Calculated properties

With r²SCAN, we obtain for CaYPt2Sb2 (P-4m2) a mean energy of a set of vacancies of 1.41 eV. With r²SCAN, we obtain for Sc2Mg2Zr2Nb4NiAl9 (R-3m) a mean energy of a set of vacancies of 1.99 eV. Calculations on Th3ZrNi4 (Pmm2) with r²SCAN yield a mean energy of a set of vacancies of 1.57 eV. With r²SCAN, we obtain for Ti2CN (R-3m) a mean energy of a set of vacancies of 2.29 eV. Calculations on cubic Laves phase TaBe2 with r²SCAN yield a mean energy of a set of vacancies of 2.27 eV. With r²SCAN, we obtain for Hf4Mo4Re3Cu (P3m1) a mean energy of a set of vacancies of 3.19 eV. With r²SCAN, we obtain for VPd2 (Immm) a mean energy of a set of vacancies of 1.79 eV. With r²SCAN, we obtain for LuGe2 (I41/amd) a mean energy of a set of vacancies of 1.51 eV.